Computed values

Task: estimate the r2SCAN meta-GGA result for tetragonal Sn$_{8}$Bi intermetallic [I4/mmm, No. 139].
Answer: plasma frequency 9.41 eV, rms Fermi velocity 13.4 ×10⁵ m/s, resistivity times mean free path 7.81 ×10⁻¹⁶ Ω m², lowest plasma frequency 8.95 eV, highest plasma frequency 10.26 eV and resistivity times mean free path along best axis 6.45 ×10⁻¹⁶ Ω m²